[Boltzmann equation in the hybrid HSE06] V3AlO6F2 (Pmm2), temperature: 300 (remark: without scattering by spins): mean phonon thermal conductivity at 300 K from Boltzmann transport with the HSE06 hybrid functional = 20.44 W/m·K, κL along the lowest-κL direction (HSE06, 300 K) = 5.24 W/m·K, κL,max/κL,min (HSE06, 300 K) = 6.5